Computed values

VTaIn6O8 [No. 25] | SCAN | hole eff. mass (directional harmonic avg.): 0.543 m_0
HgCd4Te5 [No. 119] | BEEF-vdW | hole eff. mass (directional harmonic avg.): 0.097 m_0